Calculations on a surface Cu atom (bonded to 9 Cu, and to Sn of the adsorbate; 0.1 Å below the adsorbate-free surface's top heavy atom) beside reacted SnI4 (split into I2Sn (on Cu) and 2 × I (on Cu)) on Cu(111) (clean surface) (coverage 1.14 per nm²) with r2SCAN on r2SCAN+rVV10 geometries (remark: other products may be lower) yield a Bader effective charge of copper in the ground state of -0.13 e and a q$_{Bader}$(Cu) with the core hole (hole charge included) of 0.36 e.